Within LDA, AuCuAl (F-43m) is found to have a lowest optical phonon at the zone centre (negative if imaginary) of 165.9 cm⁻¹.

Cu2ScGaO4 (R-3m) (1 + 1 superlattice) was studied in PBEsol, where its elastic constant C44 equals 23.79 GPa, its Poisson's ratio (Hill average) equals 0.352, its longitudinal speed of sound in a polycrystal equals 6.446 km/s, its transverse speed of sound in a polycrystal equals 3.082 km/s and its elastic Debye temperature equals 454.2 K.